Task: estimate the DFT (PBEsol) result for AlGaAs2 [Cm] (Cm order with 44% unlike pairs).
Answer: volume 23.0 Å³ per atom

Q: What does DFT (PBEsol) give for β-disodium disulfide [P6₃/mmc, #194] (biaxially strained by +3% in the (112̄0) plane, cell otherwise fixed)?
A: The calculated band gap is 1.13 eV.

Q: What does r2SCAN meta-GGA give for CdNi₂P₂O₈ [Fddd, #70]?
A: The net magnetic moment is 0.00 μB per atom.

Task: estimate the DFT (PBE) result for V3MoRu2B [Fd-3m].
Answer: formation energy -0.07 eV per atom

Q: What does DFT (PBEsol) give for Cu₂CdSnO₄ [P312, #149] (+2% (101̄0) biaxial strain) (remark: doubtful)?
A: The energy relative to the unstrained cell is 7.956 meV/atom.

Q: What does DFT (PBE) give for BaSn₅ [P6/mmm, #191] (remark: doubtful)?
A: The density of states within about 0.2 eV of the Fermi level is 0.582 states/eV per atom.

Task: estimate the DFT (PBE) result for rock-salt InN [Fm-3m] (+1.6% uniaxial strain along [001]) (remark: doubtful).
Answer: density of states within about 0.2 eV of the Fermi level 0.019 states/eV per atom

Q: What does DFT (PBE) give for Co₂PtPd [P4mm, #99] (biaxially strained by -3.6% in the (110) plane, cell otherwise fixed)?
A: The density of states within about 0.4 eV of the Fermi level is 1.160 states/eV per atom, the spin polarisation near the Fermi level is -62.65 %, the largest spin moment on one atom is 1.888 μB and the mean in-plane stress, positive in tension is -19.46 GPa.

Task: estimate the revTPSS result for PtPd₃Ge₂Si₂ [Pm, #6] (shear strain of +4.5% between the [010] and [001] directions).
Answer: calculated band gap 0.00 eV

Task: estimate the DFT (PBEsol) result for DyAl [Pm3̄m, #221].
Answer: volume 22.5 Å³ per atom

Task: estimate the MACE-MPA-0+D3(BJ) (machine-learned potential) result for SnGeSi₂O₈ [Cmm2, #35] (remark: without LO-TO splitting).
Answer: highest zone-center phonon frequency 891 cm⁻¹

Q: What does RPBE give for SrHfRu₄Si₄ [C2/m, #12] (+0.8% (010) biaxial strain)?
A: The calculated band gap is 0.00 eV.

Task: estimate the MACE-MPA-0+D3(BJ) (machine-learned potential) result for InGa₅As₆ [P3m1, #156] ([0001] axis strained uniaxially by -1%) (remark: without LO-TO splitting).
Answer: highest zone-center phonon frequency 262 cm⁻¹

Q: What does PET-OMAD-S (machine-learned potential) give for Zr₂Ti₄NbN₇ [R3̄m, #166] (+0.5% (0001) biaxial strain)?
A: The energy relative to the unstrained cell is 0.557 meV/atom and the mean in-plane stress, positive in tension is 1.741 GPa.

Q: What does DFT (PBE) give for a sheet of InSbSeTe₂ (in-plane ε_xx = ε_yy = -0.5%) (remark: doubtful)?
A: The ionization potential is 5.35 eV.

Q: What does DFT (PBEsol) give for Ti6AlSiC4 [P-6m2] (-2.25% biaxial strain in the (0001) plane, other dimensions held) (remark: doubtful)?
A: The energy relative to the unstrained cell is 18.90 meV/atom.

Q: What does r2SCAN meta-GGA give for a sheet of WMoO4?
A: The calculated smallest direct gap is 1.966 eV.

Task: estimate the HSE06 hybrid DFT result for Zr₂Br₃Cl₅ [P1, #1] (-1% (001) biaxial strain).
Answer: calculated smallest direct gap 4.230 eV

Q: What does PBE+D4 give for Na₆O₂BrI [P4/mmm, #123] (+1% (100) biaxial strain)?
A: The hole mass (harmonic mean over directions) is 1.383 m_e.

Q: What does DFT (PBE) give for WMoO₆ [P4cc, #103] (biaxially strained by -2.4% in the (001) plane, cell otherwise fixed)?
A: The calculated band gap is 0.99 eV.

Task: estimate the DFT (PBE) result for WIrO₄ [Pmmm, #47] ([100] axis strained uniaxially by -1%).
Answer: lattice constant a 2.995 Å, lattice constant b 6.715 Å, lattice constant c 6.751 Å, density 10.76 g/cm³, mean distance to the nearest neighbour 1.986 Å and shortest distance from W to its first shell of neighbours 1.949 Å

Q: What does DFT (PBE) give for Hg₂SSe [P3m1, #156] (biaxially strained by -3% in the (0001) plane, cell otherwise fixed)?
A: The energy relative to the unstrained cell is 18.22 meV/atom and the mean in-plane stress, positive in tension is -3.550 GPa.

Q: What does DFT (PBEsol) give for Ga3As2Sb [Imm2] (-1% biaxial strain in the (100) plane)?
A: The energy relative to the unstrained cell is 2.200 meV/atom and the mean in-plane stress, positive in tension is -1.383 GPa.

Task: estimate the MACE-MPA-0 (machine-learned potential) result for GaAlAsSb [Pmm2, #25] (fixed GaAlPSb cell).
Answer: bulk modulus 79 GPa